First-principles data

[HSE06 ΔSCF on r2SCAN+rVV10 geometries] silanol-terminated SiO₂ (α-cristobalite, (101) face) with 4.9 single ≡Si–OH sites per nm², C atom (in C12H29HfN3; bonded to 3 H and C; one of 6 alike) of the adsorbed product of the step O-Hf(NEt2)3* + H → O-Hf(NEt2)2(NEtCHMe)* + H2 (earlier: Hf(NEt2)4 binds at O-H and loses NEt2 as HNEt2), coverage = 0.61/nm2 (remark: not checked against measurements; the product may have lower forms): core-level C 1s binding-energy shift (relative to C bonded to 3 H and C in gaseous Hf(NEt2)4) = -0.08 eV